{"compound": "amorphous InGaZnO4", "system": "O atom (neighbours In at 2.05 Å (which has 5 O), In at 2.10 Å (5 O), In at 2.15 Å (5 O)), defect-free, quenched sample 4, 1 eV broadening, energy scale calibrated to ZnO's measured peak", "method": "r²SCAN with half a core hole", "remark": "such values missed their lab check; a learned potential made the glass", "O K-edge NEXAFS peak position (5th of 5) [eV]": 543.6}
{"compound": "indium zinc oxide (amorphous, 1 In per 3 Zn)", "system": "O atom (neighbours Zn at 2.01 Å (which has 4 O), Zn at 2.01 Å (5 O), In at 2.09 Å (5 O), Zn at 2.10 Å (4 O)), quenched structure 6, no defects, broadening of 1 eV, energy axis shifted so the ZnO peak matches experiment", "method": "LAK with a full core hole on r²SCAN geometries", "remark": "such values missed their lab check; a learned potential made the glass", "O K-edge NEXAFS peak position (5th of 5) [eV]": 547.0}
{"compound": "gallium zinc oxide (amorphous, 1 Ga per 5 Zn)", "system": "O atom (neighbours Zn at 1.93 Å (which has 4 O), Zn at 1.98 Å (4 O), Zn at 1.99 Å (3 O), Zn at 2.23 Å (4 O); 3.94 Å from the defect) at an O vacancy (charge +2; the missing O was bonded to 4 Zn; nearest metals Zn at 2.0 Å, Zn at 2.2 Å, Zn at 2.6 Å, Zn at 2.9 Å and Zn at 3.3 Å), spectral broadening 1 eV, measured ZnO peak used as the energy calibration standard", "method": "LAK with a full core hole on r²SCAN geometries", "remark": "such values missed their lab check; a learned potential made the glass", "O K-edge NEXAFS peak position (5th of 6) [eV]": 543.9, "O K-edge NEXAFS peak position (6th of 6) [eV]": 546.5}
{"compound": "indium gallium oxide (amorphous, 3 In per 1 Ga)", "system": "O atom (neighbours Ga at 1.85 Å (which has 5 O), In at 2.05 Å (5 O), In at 2.12 Å (5 O); 2.39 Å from the defect) at an O vacancy (charge +2; the missing O was bonded to 3 In and 1 Ga; nearest metals In at 2.2 Å, Ga at 2.2 Å, In at 2.3 Å, In at 2.5 Å and In at 3.3 Å), spectral broadening 1 eV, measured ZnO peak used as the energy calibration standard", "method": "LAK with a full core hole on r²SCAN geometries", "remark": "such values missed their lab check; a learned potential made the glass; the structure isn't a minimum in HSE06", "O K-edge NEXAFS peak position (5th of 5) [eV]": 544.8}
{"compound": "gallium zinc oxide (amorphous, 5 Ga per 1 Zn)", "system": "O atom (neighbours Ga at 1.84 Å (which has 4 O), Zn at 2.04 Å (3 O), Zn at 2.06 Å (4 O), Zn at 2.10 Å (5 O); 2.65 Å from the defect) at an O vacancy (charge 0; the missing O was bonded to 1 Ga and 2 Zn; nearest metals Ga at 1.5 Å, Zn at 1.6 Å, Zn at 2.5 Å, Ga at 3.2 Å and Ga at 3.5 Å), spectral broadening 1 eV, measured ZnO peak used as the energy calibration standard", "method": "r²SCAN with a full core hole", "remark": "such values missed their lab check; a learned potential made the glass", "O K-edge NEXAFS peak position (5th of 5) [eV]": 546.5}